DFT results

a-In–Ga–Zn–O with cation ratio In:Ga:Zn = 5:1:6, In atom (neighbours O at 2.15, 2.18, 2.20, 2.23 and 2.27 Å; H at 1.96 Å; nearest metal Zn at 3.01 Å; 1.96 Å from the defect) at an O vacancy holding one H (charge +1; as H on metal; the missing O was bonded to 3 In; nearest metals In at 2.1 Å, In at 2.3 Å, In at 2.5 Å, Zn at 3.4 Å and In at 3.5 Å) by LAK ΔSCF on r2SCAN geometries (remark: not checked against measurements; a learned potential made the glass; without the cell's charged background, about 0.2 eV higher per unit of positive charge) -> core-level In 3d binding-energy shift (relative to its element's mean in the defect-free film) 0.26 eV
a-In–Ga–Zn–O with cation ratio In:Ga:Zn = 1:3:6, In atom (neighbours O at 2.06, 2.08, 2.11, 2.12 and 2.23 Å; nearest metal Zn at 3.19 Å), defect-free, quenched sample 5 by HSE06 ΔSCF on r2SCAN geometries (remark: not checked against measurements; a learned potential made the glass) -> core-level In 3d binding-energy shift (relative to its element's mean in the defect-free film) -0.01 eV
a-In–Ga–Zn–O with cation ratio In:Ga:Zn = 2:1:3, In atom (with a share of the trapped electrons; neighbours O at 2.20, 2.22, 2.23 and 2.48 Å; nearest metal Ga at 2.67 Å; 2.86 Å from the defect) at interstitial H (charge -1; as a hydroxyl; nearest metals In at 2.5 Å, In at 2.5 Å, Zn at 2.9 Å, In at 2.9 Å and Zn at 3.0 Å) by HSE06 ΔSCF on r2SCAN geometries (remark: not checked against measurements; a learned potential made the glass; metals trap two of the electrons, and in HSE06 such forms are almost never as stable as charge +1; includes a lasting rearrangement of the glass; without the cell's charged background, about 0.2 eV higher per unit of positive charge) -> core-level In 3d binding-energy shift (relative to its element's mean in the defect-free film) -0.06 eV
a-In–Ga–Zn–O with cation ratio In:Ga:Zn = 3:2:1, In atom (with a share of the trapped electrons; neighbours O at 2.15, 2.31, 2.32, 2.51, 2.55 and 2.65 Å; nearest metal In at 2.95 Å; 2.65 Å from the defect) at interstitial H (charge -1; as a hydroxyl; nearest metals Ga at 2.4 Å, Ga at 2.5 Å, Zn at 2.5 Å, In at 2.7 Å and In at 2.7 Å) by LAK ΔSCF on r2SCAN geometries (remark: not checked against measurements; a learned potential made the glass; it may ionize in a larger cell; metals trap two of the electrons, and in HSE06 such forms are almost never as stable as charge +1; without the cell's charged background, about 0.2 eV higher per unit of positive charge) -> core-level In 3d binding-energy shift (relative to its element's mean in the defect-free film) -0.45 eV